First-principles data

Cp adsorbed on Ru(10-11) was studied in rev-vdW-DF2, where its net Bader charge on the adsorbate equals -0.54 e, its work function change on adsorption (one adsorbate per 0.93 nm²) equals -0.83 eV and its highest harmonic wavenumber of the adsorbate equals 3062 cm-1. The reaction Si-O + HF → Si-F + H-O of one molecule with one Si-O bond in porous organosilicate glass (SiCOH) with a CH3:Si ratio of 2:3 (Si27C18O45H54 model) (at one 1.63 Å bond in a bridge with Si–O–Si angle 138°, chosen for an energetically low product, nearest neighbours 3 O and 1 C for the attacked Si and 2 Si for the leaving O) was studied in r²SCAN+rVV10 (remark: the glass is a bond-switching model; the highest of 2 saddles), where its zero-point correction to the transition-state energy (relative to the free gas and the empty glass) equals 0.01 eV. single Li adatom on a free-standing pristine InSe monolayer (adatom binding site, substrate supercell of 64 atoms) was studied in r²SCAN+rVV10 (remark: the spin state depends on the k-mesh), where its highest filled level relative to the vacuum (on the atom's side) equals -3.92 eV and its lowest empty level relative to the vacuum (on the atom's side) equals -3.86 eV. Within LAK on r²SCAN geometries, a Zn atom (bonded to 4 O at 1.90 to 2.07 Å) in low-density amorphous InGaZnO4 (4.75 g/cm³) (quenched structure 6, no defects) (remark: such values missed their lab check; a learned potential made the glass) is found to have a quadrupole coupling C_Q of ⁶⁷Zn of 23.4 MHz. the aqueous cleavage of the Si-Si bond of SiH2(OH)-SiH3 (a cluster model of silicon) by HF2⁻ (3 further explicit waters, etchant at 1 mol/L, associative path) was studied in ωB97M-V/SMD//B3LYP-D4 (remark: this method missed its lab check), where its electronic energy of the reactant complex relative to the separated reactants equals -34.1 kJ/mol, its electronic energy of the first transition state relative to the separated reactants (Si-F forms) equals -12.0 kJ/mol, its electronic energy of the first intermediate relative to the separated reactants (adduct) equals -27.2 kJ/mol, its electronic energy of the second transition state relative to the separated reactants (Si-Si breaks) equals 1.8 kJ/mol, its electronic energy of the second intermediate relative to the separated reactants (with the bond broken and a new group on the center) equals -3.7 kJ/mol and its electronic energy of the third transition state relative to the separated reactants (H transfer) equals 7.0 kJ/mol. Within harmonic transition-state theory on RPBE//rev-vdW-DF2, the reaction Pt(CH3)(CO)2* → Pt(CH3)(CO)* + CO* on Si-terminated PtSi(011) (axes b < a < c) (remark: a pose with a barely broken bond is lower) is found to have a log10 of the backward rate constant in s⁻¹ (300 °C, per site at unit coverages) of 8.4. A C atom (in CH3; bonded to 3 H, and to 3 Co of the surface; one of 2 alike) of reacted Pt(MeCp)Me3 (split into C7H10Pt (on Co) and 2 × CH3 (on Co)) on clean (0001) surface of cobalt (1.19 nm⁻² coverage) was studied in r²SCAN ΔSCF on r²SCAN+rVV10 geometries (remark: not checked against measurements; other products may be lower), where its core-level C 1s binding-energy shift (relative to C bonded to 3 H and Pt in gaseous Pt(MeCp)Me3, after adding the adsorbate-free surface's work function) equals -0.67 eV, its initial-state part of the C 1s shift (relative to C bonded to 3 H and Pt in gaseous Pt(MeCp)Me3, after adding the adsorbate-free surface's work function) equals 1.86 eV and its final-state (screening) part of the C 1s shift (relative to C bonded to 3 H and Pt in gaseous Pt(MeCp)Me3, after adding the adsorbate-free surface's work function) equals -2.53 eV. Within RPBE, tetragonal dinickel boride (#140) (remark: not checked against measurements) is found to have a Fermi surface area summed over both spins of 38.4 Å⁻², a mean Fermi velocity of 3.73 ×10⁵ m/s and a density of states at the Fermi level of 0.640 states/(eV atom).